Calculations on the 13 O atoms (those within 4 Å of the defect) at an O vacancy (charge +2; the missing O was bonded to 1 In and 2 Ga; nearest metals In at 2.4 Å, Ga at 2.5 Å, Ga at 2.6 Å, Ga at 2.8 Å and Ga at 3.2 Å) in amorphous InGaO_x (In/Ga = 1/2) with r²SCAN (remark: not checked against measurements; a learned potential made the glass; includes a lasting rearrangement of the glass; without the cell's charged background, about 0.2 eV higher per unit of positive charge) yield a mean initial-state O 1s binding-energy shift (relative to the same atoms without the defect) of 0.09 eV.
Calculations on the 11 non-hydroxyl O atoms (those within 4 Å of the defect) at interstitial H (charge -1; as a hydroxyl; nearest metals Zn at 2.3 Å, Zn at 2.4 Å, Zn at 2.5 Å, In at 2.9 Å and Zn at 2.9 Å) in non-crystalline In–Ga–Zn oxide with [In]:[Ga]:[Zn] = 5:1:6 with r²SCAN (remark: not checked against measurements; a learned potential made the glass; it may ionize in a larger cell; metals trap two of the electrons, and in HSE06 such forms are almost never as stable as charge +1; includes a lasting rearrangement of the glass; without the cell's charged background, about 0.2 eV higher per unit of positive charge) yield a mean initial-state O 1s binding-energy shift (relative to the same atoms without the defect) of -0.13 eV.
Calculations on the 12 O atoms (those within 4 Å of the defect) at interstitial H (charge -1; as H on metal; nearest metals In at 1.8 Å, Zn at 1.9 Å, Zn at 2.5 Å, Zn at 3.0 Å and Zn at 3.0 Å) in non-crystalline In–Ga–Zn oxide with [In]:[Ga]:[Zn] = 1:3:6 with r²SCAN (remark: not checked against measurements; a learned potential made the glass; usually not the lowest form at this charge; without the cell's charged background, about 0.2 eV higher per unit of positive charge) yield a mean initial-state O 1s binding-energy shift (relative to the same atoms without the defect) of -0.15 eV.